First-principles data

Formula & Case & Method & Remark & Solute energy at the fracture surface, left in place after cleavage, relative to substitutional solution in bulk Mo (negative = segregates) [eV] \\
\hline
Al at the Σ19 (116)[1-10] symmetric tilt grain boundary in bcc Mo & 1 solute atom per 0.61 nm² & DFT-r2SCAN & not checked against measurements & -1.18 \\